| Compound | Symmetry | Case | Method | Remark | Result |
|---|---|---|---|---|---|
| B33 ZrNi(001) surface | - | thickness t = 10.0 Å | DFT (PBEsol) | - | average nearest-neighbor distance 2.557 Å; film thickness t from the outermost nuclear positions 7.877 Å; shortest interatomic distance 2.529 Å |
| Ga₂AlP₂Sb | Imm2, no. 44 | Fe_Ga (next to 2 P and 2 Sb), in-plane biaxial strain of -2.25%, (001)-oriented ({001} in the tetragonal setting), 1 of 10 sites doped | DFT (PBEsol) | doubtful: the moment doesn't fit the electron count, so bands are partly filled on this k-mesh | net spin magnetisation per cell 2.624 μ_B; largest atomic spin magnetic moment 1.986 μ_B |
| CSi₃ | Cm, no. 8 | - | r2SCAN meta-GGA | - | cell volume per atom 15.1 Å³ per atom |
| NbP | P-6m2 | (11-20) surface, 9.9 Å film | DFT (PBEsol) | - | electron work function 4.09 eV |